With RPBE//rev-vdW-DF2, we obtain for the decomposition of surface-bound MoOI$_2$ to surface-bound MoOI and iodine adatom on Mo(110) (remark: the top lies below the separated reactants or products) an activation barrier from the adsorbed reactant of -0.02 eV.